Simulation summary

| Compound | Case | Functional | Remark | E_CBM - E(+/0) [eV] | E_CBM - E(0/−) [eV] | E(+/0) - E_VBM [eV] | E(0/−) - E_VBM [eV] |
|---|---|---|---|---|---|---|---|
| N on O's site in amorphous InGaZnO4 of low density (4.75 g/cm³) | at an O site originally bonded to Ga at 1.83 Å, Zn at 2.00 Å, In at 2.06 Å | HISS | a learned potential made the glass; not checked against measurements, and a related check on crystals missed; a single hole may be bound too weakly; one site in one model | 1.92 | 0.64 | 1.63 | 2.91 |